DFT results

HSE06, as a correction to r²SCAN predicts that the (001) surface plane of KLiO (Pnma, No. 62) has an electron affinity (EA) from the HSE06 hybrid functional of -1.32 eV and a HSE06 ionisation potential (IP) for the lowest-energy facet of 2.79 eV.
HSE06, as a correction to r²SCAN gives the (001) surface plane of RaBa3SrO(O2)4 (I4mm, No. 107) an electron affinity (EA) from the HSE06 hybrid functional of 1.58 eV.
HSE06, as a correction to r²SCAN gives the (131) surface plane of LiSrAl2N3 (C2/m, No. 12) (remark: about 0.5 eV less on a face of like energy) an electron affinity (EA) from the HSE06 hybrid functional of -0.06 eV and a HSE06 ionisation potential (IP) for the lowest-energy facet of 4.14 eV.
HSE06, as a correction to r²SCAN gives the (001) surface plane of Sr2HfGeO6 (I4/m, No. 87) (remark: from the mean of two faces 2.0 eV apart; about 1.9 eV more on a face of like energy) an electron affinity (EA) from the HSE06 hybrid functional of -0.58 eV and an ionization potential from the HSE06 hybrid functional of 5.82 eV.
HSE06, as a correction to r²SCAN+rVV10 gives the (20-1) surface of Tl2LaP2S7 (C2/m) an electron affinity (EA) from the HSE06 hybrid functional of 2.97 eV.